{"compound": "Mg,Nb-codoped polar orthorhombic HfO2 (Pca2₁) with 3.12% Mg and 6.25% Nb on the cation sites", "system": "σ = 0, Hf29Nb2MgO64 SQS (one configuration), lowest path found for P reversal of 32 f.u., no constraint on the path", "method": "r2SCAN+rVV10", "V‡ per cation site [Å^3]": 32.66, "calculated bandgap energy (at the transition state) [eV]": 3.60}
{"compound": "wurtzite AlN containing 33.3 at.% yttrium relative to total cations", "system": "(0001) film, -2% biaxial strain, one Al32Y16N48 SQS, lowest-barrier unconstrained switching path found, 48 f.u.", "method": "r2SCAN+rVV10", "V‡ per cation site [Å^3]": 25.10, "c/a at the transition state": 1.645, "calculated bandgap energy (at the transition state) [eV]": 3.24}
{"compound": "(Be, Zr)-codoped w-AlN with Be on 12.5% and Zr on 12.5% of cation sites", "system": "σ = 0, Al36Be6Zr6N48 SQS (one configuration), lowest path found for P reversal of 48 f.u., no constraint on the path", "method": "r2SCAN+rVV10", "V‡ per cation site [Å^3]": 21.56, "c/a at the transition state": 1.570, "calculated bandgap energy (at the transition state) [eV]": 2.28}
{"compound": "Sn-alloyed polar Pca2₁ HfO2 with Sn on 6.25% of cation sites", "system": "(001) film, -2% biaxial strain, one Hf30Sn2O64 SQS, lowest-barrier unconstrained switching path found, 32 f.u.", "method": "r2SCAN+rVV10", "V‡ per cation site [Å^3]": 32.34, "calculated bandgap energy (at the transition state) [eV]": 4.65}
{"compound": "GaN, layered hexagonal, buckling suppressed by constraint, cation-site dopants Zn (12.5%) and Ge (12.5%)", "system": "relaxed lattice parameters and positions (zero stress), one Ga36Zn6Ge6N48 SQS, no configurational averaging", "method": "r2SCAN+rVV10", "volume per cation site [Å^3]": 22.22, "c/a axial ratio": 1.422}
{"compound": "antipolar o-ZrO2 (Pbca) with 12.5% Al cation substitution compensated by 3.12% vacancies on the O sublattice", "system": "in-plane cell vectors of the polar phase's (111) plane scaled by +2% biaxial strain, own orientation of lowest energy, one special quasi-random Zr28Al4O62 cell", "method": "r2SCAN+rVV10", "remark": "the antipolar phase is strongly distorted", "volume per cation site [Å^3]": 33.52, "σ∥ (mean in-plane stress, tensile positive) [GPa]": 3.1}
{"compound": "Hf0.5Zr0.5O2:(Al,H) in the polar Pca2₁ phase, 3.12% cation-site Al and 1.56% anion-site H", "system": "relaxed lattice parameters and positions (zero stress), one Zr16Hf15AlO63H SQS, no configurational averaging", "method": "r2SCAN+rVV10", "volume per cation site [Å^3]": 33.27, "avg. polar displacement of anions vs. ideal fluorite lattice sites [angstrom]": 0.277}
{"compound": "Mg-substituted polar orthorhombic ZrO2 with Mg on 6.25% of cation sites and 3.12% of the O sites vacant to compensate it", "system": "in-plane cell vectors of the polar phase's (001) plane scaled by -2% biaxial strain, own orientation of lowest energy, one special quasi-random Zr30Mg2O62 cell", "method": "r2SCAN+rVV10", "volume per cation site [Å^3]": 33.62, "σ∥ (mean in-plane stress, tensile positive) [GPa]": -2.4}
{"compound": "wurtzite GaN with Li on 12.5% of the cation sites and Si on 25% of the cation sites", "system": "stress-free, one quasi-random Ga30Si12Li6N48 cell, lowest unconstrained path found for polarization reversal in 48 formula units", "method": "r2SCAN+rVV10", "V‡ per cation site [Å^3]": 21.78, "c/a at the transition state": 1.651, "calculated bandgap energy (at the transition state) [eV]": 1.45}
{"compound": "polar orthorhombic (Pca21) HfO2 with La on 6.25% of the cation sites and compensating vacancies on 1.56% of the O sites, with the dopants filling adjacent cation planes in turn, normal to the polar phase's b axis", "system": "Hf30La2O63 cell at its equilibrium lattice parameters", "method": "r2SCAN+rVV10", "volume per cation site [Å^3]": 33.78, "avg. polar displacement of anions vs. ideal fluorite lattice sites [angstrom]": 0.277}
{"compound": "(Ca, Hf)-codoped w-GaN with Ca on 8.33% and Hf on 8.33% of cation sites", "system": "(0001) film, -2% biaxial strain, Ga40Ca4Hf4N48 SQS cell, homogeneous polarization switching via the h-BN-like structure", "method": "r2SCAN+rVV10", "V‡ per cation site [Å^3]": 23.52, "c/a at the transition state": 1.662, "calculated bandgap energy (at the transition state) [eV]": 1.94}
{"compound": "zinc blende Al0.75Sc0.25N with Mg on 8.33% of the cation sites and Hf on 8.33% of the cation sites", "system": "stress-free, one quasi-random Al28Sc12Hf4Mg4N48 cell", "method": "r2SCAN+rVV10", "volume per cation site [Å^3]": 23.77}
{"compound": "Ti-alloyed polar Pca2₁ Hf0.25Zr0.75O2 with Ti on 3.12% of cation sites", "system": "zero stress, single Zr24Hf7TiO64 SQS, homogeneous polarization switching via the tetragonal phase", "method": "r2SCAN+rVV10", "V‡ per cation site [Å^3]": 33.69, "calculated bandgap energy (at the transition state) [eV]": 3.70}
{"compound": "Sc,P-codoped polar orthorhombic Hf0.5Zr0.5O2 (Pca2₁) with 3.12% Sc and 3.12% P on the cation sites", "system": "σ = 0, Hf15Zr15ScPO64 SQS (one configuration), lowest path found for P reversal of 32 f.u., no constraint on the path", "method": "r2SCAN+rVV10", "V‡ per cation site [Å^3]": 33.72, "calculated bandgap energy (at the transition state) [eV]": 4.48}
{"compound": "polar orthorhombic (Pca21) ZrO2 with Ca on 6.25% of the cation sites and Ta on 12.5% of the cation sites", "system": "stress-free, one quasi-random Zr26Ta4Ca2O64 cell", "method": "r2SCAN+rVV10", "volume per cation site [Å^3]": 33.87, "avg. polar displacement of anions vs. ideal fluorite lattice sites [angstrom]": 0.267}
{"compound": "Sc,Mo-codoped polar orthorhombic ZrO2 (Pca2₁) with 12.5% Sc and 6.25% Mo on the cation sites", "system": "zero stress, single Zr26Sc4Mo2O64 SQS, homogeneous polarization switching via the tetragonal phase", "method": "r2SCAN+rVV10", "V‡ per cation site [Å^3]": 33.96, "calculated bandgap energy (at the transition state) [eV]": 2.32}
{"compound": "(Ca, Ge)-codoped GaN in the rocksalt structure (12.5% and 12.5% of cation sites, respectively)", "system": "relaxed lattice parameters and positions (zero stress), one Ga36Ca6Ge6N48 SQS, no configurational averaging", "method": "r2SCAN+rVV10", "volume per cation site [Å^3]": 21.24}
{"compound": "w-AlN with Ca at 6.25% of the metal sites and charge-balancing vacancies at 2.08% of the N sites", "system": "zero external stress, single Al45Ca3N47 SQS cell, concerted ferroelectric switching via layered hexagonal geometry", "method": "r2SCAN+rVV10", "V‡ per cation site [Å^3]": 20.33, "c/a at the transition state": 1.297, "calculated bandgap energy (at the transition state) [eV]": 1.52}
{"compound": "AlN, layered hexagonal, buckling suppressed by constraint, cation-site dopants Li (16.7%) and P (16.7%)", "system": "relaxed lattice parameters and positions (zero stress), one Al32Li8P8N48 SQS, no configurational averaging", "method": "r2SCAN+rVV10", "volume per cation site [Å^3]": 19.06, "c/a axial ratio": 1.252}
{"compound": "Pbca HfO2 with 12.5% La on the cation sublattice, charge-compensating vacancies on 3.12% of O sites and plane-by-plane dopant filling of adjacent cation planes perpendicular to the polar phase's c axis", "system": "Hf28La4O62 cell at its equilibrium lattice parameters", "method": "r2SCAN+rVV10", "volume per cation site [Å^3]": 34.28}
{"compound": "(Sr, Zr)-codoped w-AlN with Sr on 8.33% and Zr on 8.33% of cation sites", "system": "zero external stress, single Al40Sr4Zr4N48 SQS cell, concerted ferroelectric switching via layered hexagonal geometry", "method": "r2SCAN+rVV10", "V‡ per cation site [Å^3]": 21.88, "c/a at the transition state": 1.278, "calculated bandgap energy (at the transition state) [eV]": 2.25}
{"compound": "polar orthorhombic (Pca21) HfO2 with Sr on 6.25% of the cation sites and Nb on 12.5% of the cation sites", "system": "stress-free, one quasi-random Hf26Nb4Sr2O64 cell", "method": "r2SCAN+rVV10", "volume per cation site [Å^3]": 33.61, "avg. polar displacement of anions vs. ideal fluorite lattice sites [angstrom]": 0.262}
{"compound": "Sr-substituted polar orthorhombic Hf0.5Zr0.5O2 with Sr on 3.12% of cation sites and 1.56% of the O sites vacant to compensate it", "system": "in-plane cell vectors of the polar phase's (001) plane scaled by 0% biaxial strain, own orientation of lowest energy, one special quasi-random Zr16Hf15SrO63 cell", "method": "r2SCAN+rVV10", "volume per cation site [Å^3]": 33.77, "σ∥ (mean in-plane stress, tensile positive) [GPa]": 0.0}
{"compound": "Pca2₁ ZrO2", "system": "lattice-matched to the polar phase's (011) plane under +2% biaxial strain, in its own preferred orientation by energy", "method": "r2SCAN+rVV10", "volume per cation site [Å^3]": 34.72, "σ∥ (mean in-plane stress, tensile positive) [GPa]": 6.5}